Simulation summary

monoclinic Cs2Li2GeCl6 in No. 12 / r²SCAN+rVV10 / Li quadrupolar coupling constant C_Q (absolute value) 0.263 MHz / highest ν_NQR(Li) 0.132 MHz / principal component of the electric field gradient at the germanium site 1.84 ×10²¹ V/m² / electric field gradient asymmetry η at the germanium nucleus 0.18 / Ge quadrupolar coupling constant C_Q (absolute value) 8.74 MHz / highest ν_NQR(Ge) 1.45 MHz
orthorhombic CaMgSnAs2 in No. 36 / r²SCAN+rVV10 / effective mass of electrons 0.27 m0